Calculated properties

| formula | symmetry | system | functional | adsorption energy of F in the RPA [eV] |
|---|---|---|---|---|
| orthorhombic GaSiTi | #63 | (010) slab, sites: 1 | RPA, on RPBE's structures | -1.70 |
| rock-salt CaO | Fm-3m | (100) surface, sites: 1 | the study of adsorption in the RPA (on RPBE's orbitals and r²SCAN's structures) | 1.16 |
| hexagonal Al₃CTa₅ | #193 | (10-10) slab, sites: 1 | RPA, on RPBE's structures | -1.47 |